SmCd₃ (space group Pm-3m)
functional: r2SCAN
logarithmic moment ω_log of the Eliashberg spectral function at the r2SCAN level: 6.3 meV
r2SCAN London penetration depth λ_L in the clean limit: 49 nm
ξ_0 (clean limit, r2SCAN): 96 nm
relative spread of the superconducting gap Δ_k across the Fermi surface in r2SCAN: 21 %
λ⟨ω²⟩ (r2SCAN): 61 meV²